Compound; Space group; Case; Theory; Remark; Result
cubic double perovskite Ba2CaOsO6; -; start: r²SCAN; G0W0 from r²SCAN; -; "G_0W_0(r²SCAN) QP spectral weight Z at the Fermi energy 0.45; Fermi-level band narrowing in r2SCAN-based single-shot GW 4 %; r2SCAN+G0W0 occupied QP bandwidth 0.83 eV"
Mn3Si; Fm-3m; (331) surface; r2SCAN; perhaps lowered by a distortion; surface energy 1.78 J/m²
ThCoGe2; No. 63; -; r2SCAN; -; magnetic moment per atom 0.00 Bohr magnetons per atom
Ba3CeTe7; No. 44; -; AMSET without the carriers' screening of phonons (r²SCAN's bands fitted to HSE06's, with spin-orbit coupling); -; "AMSET electron drift mobility at T = 300 K 91 cm²/Vs; n-type PF_max at 300 K calculated with AMSET 11.5 μW/(cm K²); S (AMSET, n_e = 10¹⁹ cm⁻³, T = 300 K) -277 uV/K; maximum n-type thermoelectric figure of merit at 300 K for an assumed κ_L 0.30; electron drift mobility along the second-best axis at T = 300 K from AMSET 34 cm²/Vs; inverse electron lifetime due to polar phonons in the impurity-free crystal at 300 K 63.6 per ps"